Calculated properties

Ge<sub>4</sub>SeS<sub>3</sub> [P-1], W at the Ge position (W<sub>Ge</sub>), ordered alloy, Wyckoff position 2i, coordinated by 3 S at an average distance of 2.44 Å / HSE / minimum W–S interatomic distance in charge state +1: 2.42 angstrom / Δr(W) from the lattice site, q = +1: 0.81 angstrom / minimum W–S interatomic distance in charge state 0: 2.43 angstrom / Δr(W) from the lattice site, q = 0: 0.86 angstrom / minimum W–S interatomic distance in charge state -1: 2.42 angstrom / Δr(W) from the lattice site, q = -1: 0.90 angstrom